First-principles data

HISS predicts that Cd₂HgSeTeS in C2 has a hole effective mass (harmonic mean over directions) of 0.265 mₑ and a maximum zone-centre vibrational frequency of the computational cell of 273.2 1/cm.
r2SCAN gives A-type yttrium(III) oxide in P3̄m1 (+2.4% biaxial strain in the (0001) plane) a calculated energy band gap of 4.51 eV. When unstrained Y2O3 (Ia-3) is measured, the band gap is 5.6 eV (approximate).